Simulation summary

At the level of a mean-field microkinetic model on rev-vdW-DF2 (worse than guessing on published processes), thermal ALD of ScSi on Sc/Si-terminated ScSi(010) (axes c < a < b) from Sc(Me-amd)Cp2, then SiHCl3, then H2 (doses: 10 Pa for 2 s then 100 Pa for 10 s then 100 Pa for 10 s, with 5 s purges, Me-amd: N,N'-dimethylacetamidinate) (remark: this model missed its lab check; the model has no silicide that is richer in Si; the precursor already loosens a ligand as it lands; the model has no sink for the precursor's carbon, so any that stays limits growth; some by-products' volatility is assumed; saturation is unsure, as dense layers rebuild the surface; no growth of ScSi, with solid SiC favoured; that may be false, as this functional puts deposition too far uphill) shows a net Sc growth per cycle (100 °C) of 0.00 atoms/nm² and a net Sc growth per cycle (200 °C) of 0.00 atoms/nm².